| compound | symmetry | method | remark | calculated band-gap energy [eV] |
|---|---|---|---|---|
| triclinic tungsten(III) chloride | P1, No. 1 | DFT-HSE06 | In HSE06's run a moment on W fell from 1.29 to 0.24 μB. In many like cases that we examined, a state that kept its moment lay lower in HSE06, so this gap may be a higher state's, and far off | 0.89 |
| rhombohedral Bi<sub>3</sub>SbTe<sub>6</sub> | R-3m, No. 166 | GW (G₀W₀@r2SCAN) | - | 0.76 |
| monoclinic Hf<sub>3</sub>Pt<sub>4</sub>Zn<sub>2</sub> | C2/m, No. 12 | DFT-r2SCAN | - | 0.00 |
| triclinic C<sub>18</sub>H<sub>12</sub>N<sub>4</sub> | P-1, No. 2 | DFT-HSE06 | - | 2.16 |
| tetragonal RaZnAm<sub>2</sub>O<sub>5</sub> | I4/mcm, No. 140 | DFT-r2SCAN | - | 0.13 |
| Tl2Cr3S6 | C2/m | DFT-HSE06 | - | 0.00 |
| CaAu6Ge2 | P4/mmm | DFT-r2SCAN | - | 0.00 |
| monoclinic RbPu(SO<sub>4</sub>)<sub>2</sub> | P2/c, No. 13 | DFT-r2SCAN | - | 0.95 |